Calculated properties

When S on the O site in rutile SnO₂ (P4₂/mnm) (charge +1, spin 1/2, about C2v symmetry, nucleus: Sn with 6 O at 2.03 to 2.07 Å, 4.84 Å from the atom with the most spin) is calculated with r²SCAN on HSE06 geometries (remark: this charge is never the stable one), the net spin within the atom's Voronoi cell is -0.001 electrons.

We ran HISS on a N₂ molecule at an interstitial site in amorphous InGaZnO with an In:Ga:Zn ratio of 1:1:4 (at a site beside a void where it rests at charge 0 as an N2 molecule, with N bonded to no metal, and N bonded to Zn at 2.46 Å, Fermi level at the conduction band minimum, against N2 gas) (remark: a learned potential made the glass; not checked against measurements; without dispersion; one site in one model; includes a lasting rearrangement of the glass) and found that its formation energy in charge state 0 is 1.48 eV.

When a C atom (bonded to 1 C at 1.66 Å and 3 Si at 1.88 to 1.94 Å; bonded to the added C; 1.3 Å into the 4H-SiC from the interface) at C on Si's site (charge 0; 2.0 Å into the 4H-SiC from the interface) in a stack of SiO₂-covered 4H-SiC(11̄00) is calculated with HSE06 ΔSCF (remark: atoms' shifts narrowly missed their lab check; one small model of the interface), the C 1s chemical shift relative to the same atom in the absence of the defect is 0.65 eV.

We ran DFT-LDA on perovskite SrZrO3 with 1 N for O and 1 F for O in 8 formula units (lowest arrangement found, stress-free, space group P1, pseudocubic axes a ≤ b ≤ c, single domain at 0 K and fixed strain) (remark: the same calculation in r2SCAN+rVV10 missed its lab check; the cell is polar, so this may be a frozen ferroelectric's response) and found that its smallest eigenvalue of the static dielectric tensor is 29.3, its principal static dielectric constant ε2 (ε1 ≤ ε2 ≤ ε3) is 31.7 and its largest eigenvalue of the static dielectric tensor is 32.7.